First-principles data

Crystal & Symmetry & Theory & Formation enthalpy [eV per atom] \\
\hline
MnPd7Ge2 & I4/mmm & DFT (r2SCAN) & -0.46 \\
BaCo2(PO4)2 & R-3 & r2SCAN+U & -2.46 \\